Simulation summary

r²SCAN+rVV10 gives a free-standing (001) film of 3 cation layers cut from polar orthorhombic (Pca21) ZrO2 (polar axis c, with 2 H2O taken up on each face and 1 × (H⁺ taken off on the positive face and H⁺ added on the negative face) per 27 Å² cell) (remark: not checked against measurements; the bare film is only metastable) a H2O adsorption energy per cell relative to the bare film (negative = favorable) of -8.723 eV. one-shot HSE06 on r²SCAN+rVV10 orbitals and geometries predicts that a free-standing (001) film of 6 cation layers cut from tetragonal (P42/nmc) HfO2 (indexed on a 3.6 × 3.6 × 5.2 Å cell, with 1 × (O added as a peroxide) on each face per 25 Å² cell) (remark: not checked against measurements; the bare film is only metastable; it may have no barrier to the lower form; only metastable) has a chemisorption energy per O from O2 as a peroxo species on the bare film (negative when favoured) of 0.293 eV and an ionisation energy minus that of the adsorbate-free film (taken from the bulk valence band edge, mean of both sides) of -0.06 eV. PBEsol on r²SCAN+rVV10 geometries predicts that a free-standing (101) film of 5 cation layers cut from tetragonal (P42/nmc) Hf0.5Zr0.5O2 (indexed on a 3.6 × 3.6 × 5.2 Å cell, Hf and Zr in alternate planes, with 1 NH3 taken up on each face per 45 Å² cell) (remark: not checked against measurements; the bare film is only metastable; it may have no barrier to the lower form; only metastable) has an integral adsorption energy per NH3, starting from the uncovered film (negative for exothermic uptake) of -1.298 eV. LDA on r²SCAN+rVV10 geometries gives a free-standing (0001) film of 6 cation layers cut from wurtzite (P63mc) ZnO (2×2 cell, with 3 × (OH⁻ added on the positive face and H⁺ added on the negative face) per 36 Å² cell) (remark: not checked against measurements; unsure, as the film's gap is nearly or fully closed in r2SCAN+rVV10; includes the effect of the field from its faces' net charge; the bare film is only metastable) an E_ads per charge pair put on the faces of the bare film by taking up H2O (negative if favourable) of -1.370 eV.